Calculated properties

crystal; symmetry; system; functional; result
CeSF; P4/nmm; +1.5% biaxial strain in the (001) plane, other dimensions held; HSE06; maximum site-projected spin moment 0.976 μ_B
Fe2CoNi; #123; (110)-plane biaxial strain: -4.5%; PBEsol; "density of states within about 0.2 eV of the Fermi energy 1.047 states/eV per atom; average band velocity magnitude at E_F 2.561 10⁵ m/s; spin polarisation of the electronic states near the Fermi level -68.46 %; maximum site-projected spin moment 2.573 μ_B; average in-plane stress (σ_xx + σ_yy)/2 (tensile > 0) -24.94 GPa"
Al6Si5; R-3c; +1% uniaxial strain along [0001]; MVS; electron effective mass 0.51 m0
Ge2Sn2S3Te; Cm; -; PBEsol; E_form -0.3 eV/atom